{"formula": "one N atom replacing one O atom in amorphous In-Ga oxide (In:Ga atomic ratio 2:1)", "case": "averaged over sites", "xc": "r2SCAN", "remark": "a learned potential made the glass; not checked against measurements, and a related check on crystals missed; a single hole may be bound too weakly", "transition level below conduction band (+1/0) [eV]": 0.53, "transition level below conduction band (0/-1) [eV]": 0.30, "transition level above valence band (+1/0) [eV]": 0.92, "transition level above valence band (0/-1) [eV]": 1.16}
{"formula": "low-density a-InGaZnO₄ (5.53 g/cm³) with interstitial O", "case": "site hosting a peroxide anion at net defect charge 0, cation–O distances 1.99 Å (Ga), 2.10 and 2.43 Å (both Zn) for one atom, 1.98 and 2.01 Å (both Zn) for the other", "xc": "DD-PBE0", "remark": "a learned potential made the glass; not checked against measurements, and a related check on crystals missed; one site in one model", "transition level below conduction band (0/-2) [eV]": 1.48, "transition level above valence band (0/-2) [eV]": 2.06}
{"formula": "one N atom replacing one O atom in amorphous In-Zn oxide (In:Zn atomic ratio 5:1)", "case": "averaged over sites", "xc": "HSE06", "remark": "a learned potential made the glass; not checked against measurements, and a related check on crystals missed; the RPA puts such levels lower in energy", "transition level below conduction band (+1/-1) [eV]": 0.11}
{"formula": "one N atom replacing one O atom in amorphous Ga-Zn oxide (Ga:Zn atomic ratio 1:2)", "case": "at an O position whose bonds to Zn were 1.95, 1.97, 2.00 and 2.02 Å long before the defect was created", "xc": "r2SCAN", "remark": "a learned potential made the glass; not checked against measurements, and a related check on crystals missed; a single hole may be bound too weakly; one site in one model", "transition level below conduction band (+1/0) [eV]": 1.31, "transition level below conduction band (0/-1) [eV]": 0.32, "transition level above valence band (+1/0) [eV]": 0.25, "transition level above valence band (0/-1) [eV]": 1.24}
{"formula": "one N atom replacing one O atom in amorphous In-Ga oxide (In:Ga atomic ratio 3:1)", "case": "O site, original bond lengths 1.97 Å (Ga) and 2.12, 2.19, 2.32 Å (In)", "xc": "r2SCAN", "remark": "a learned potential made the glass; not checked against measurements, and a related check on crystals missed; a single hole may be bound too weakly; one site in one model", "transition level below conduction band (+1/0) [eV]": 0.30, "transition level below conduction band (0/-1) [eV]": -0.04, "transition level above valence band (+1/0) [eV]": 1.09, "transition level above valence band (0/-1) [eV]": 1.43}
{"formula": "one N atom replacing one O atom in amorphous In-Zn oxide (In:Zn atomic ratio 2:1)", "case": "at an O position whose bonds to In were 2.05, 2.10, 2.20 and 2.34 Å long before the defect was created", "xc": "HISS", "remark": "a learned potential made the glass; not checked against measurements, and a related check on crystals missed; one site in one model", "transition level below conduction band (+1/-1) [eV]": 0.07, "transition level above valence band (+1/-1) [eV]": 2.70}
{"formula": "H_N in free-standing monolayer h-BN", "xc": "r2SCAN+rVV10", "remark": "the conduction band edge is a weakly bound state; such values missed their lab check", "transition level below conduction band (+2/+1) [eV]": 6.23, "transition level below conduction band (+1/0) [eV]": 5.39, "transition level below conduction band (0/-1) [eV]": 0.35}
{"formula": "substitutional N at the O site in a-InGaZnO with In:Ga:Zn = 2:1:3", "case": "first shell of the O site before the defect is introduced: Ga at 1.78 Å, Zn at 1.88 and 1.97 Å", "xc": "HSE06", "remark": "a learned potential made the glass; not checked against measurements, and a related check on crystals missed; the RPA puts such levels lower in energy; one site in one model", "transition level below conduction band (+1/-1) [eV]": 0.34}
{"formula": "amorphous indium zinc oxide (In:Zn = 1:1) with self-trapped holes forming a peroxide defect of charge +2", "case": "localized within a few Å of an O site at the valence band maximum, originally coordinated by two Zn (1.90, 1.92 Å) and one In (2.13 Å)", "xc": "DD-PBE0", "remark": "a learned potential made the glass; not checked against measurements, and a related check on crystals missed; a single hole may be bound too weakly; one site in one model; includes a lasting rearrangement of the glass", "transition level below conduction band (+2/+1) [eV]": 1.09, "transition level above valence band (+2/+1) [eV]": 1.53}
{"formula": "interstitial O in amorphous In-Ga-Zn oxide (In:Ga:Zn = 10:1:1)", "case": "at a site where it rests at charge 0 as a peroxide ion, with O bonded to Zn at 2.00 Å, In at 2.14 Å, and O bonded to In at 2.17 Å, In at 2.41 Å", "xc": "HSE06 (relaxed in HSE06)", "remark": "a learned potential made the glass; not checked against measurements, and a related check on crystals missed; one site in one model; a lower form of another sort isn't counted", "transition level below conduction band (0/-1) [eV]": 0.28, "transition level below conduction band (-1/-2) [eV]": 0.97, "transition level above valence band (0/-1) [eV]": 1.83, "transition level above valence band (-1/-2) [eV]": 1.15}
{"formula": "interstitial O in non-crystalline In-Ga oxide of metal ratio In:Ga = 1:2", "case": "O_a–O_b peroxo species when q = 0, r(O_a–Ga) = 2.00 Å, r(O_a–In) = 2.27 Å, r(O_b–Ga) = 1.91, 2.02 Å", "xc": "DD-PBE0", "remark": "a learned potential made the glass; not checked against measurements, and a related check on crystals missed; a single hole may be bound too weakly; one site in one model", "transition level below conduction band (0/-1) [eV]": 1.55, "transition level below conduction band (-1/-2) [eV]": 1.67, "transition level above valence band (0/-1) [eV]": 2.51, "transition level above valence band (-1/-2) [eV]": 2.39}
{"formula": "interstitial H in non-crystalline In-Ga oxide of metal ratio In:Ga = 1:5", "case": "N = 180 atoms, sample 7", "xc": "HISS", "remark": "a learned potential made the glass; not checked against measurements", "transition level below conduction band (+1/-1, between each charge's most stable site, counting only the hydride at -1) [eV]": -0.18, "transition level below conduction band (+1/-1, between each charge's most stable site) [eV]": -0.16}